{"formula": "Gd4O4Se4Ti", "sg": "No. 12", "case": "chlorine substituting for selenium (6-fold site), dopant: Cl, 25%", "xc": "DFT-r2SCAN", "largest spin moment on one atom [μB]": 6.855}